TaGaAl in Cmcm by DFT-r2SCAN → imaginary dielectric function ε2 (interband only) at 0.5 eV 34, imaginary dielectric function ε2 (interband only) at 0.75 eV 27, imaginary dielectric function ε2 (interband only) at 1 eV 22, imaginary dielectric function ε2 (interband only) at 1.25 eV 18, imaginary dielectric function ε2 (interband only) at 1.5 eV 17, imaginary dielectric function ε2 (interband only) at 2 eV 15
AgAu4Zn2 in I4/mmm by DFT-r2SCAN → imaginary dielectric function ε2 (interband only) at 0.5 eV 62, imaginary dielectric function ε2 (interband only) at 0.75 eV 83, imaginary dielectric function ε2 (interband only) at 1 eV 61, imaginary dielectric function ε2 (interband only) at 1.25 eV 34, imaginary dielectric function ε2 (interband only) at 1.5 eV 21, imaginary dielectric function ε2 (interband only) at 2 eV 9.2
V2MnIr in F-43m by DFT-r2SCAN → imaginary dielectric function ε2 (interband only) at 3 eV 26, imaginary dielectric function ε2 (interband only) at 5 eV 12
Ba2Pd4GaSb3 in P-4m2 by DFT-r2SCAN → imaginary dielectric function ε2 (interband only) at 3 eV 6.7, imaginary dielectric function ε2 (interband only) at 5 eV 6.4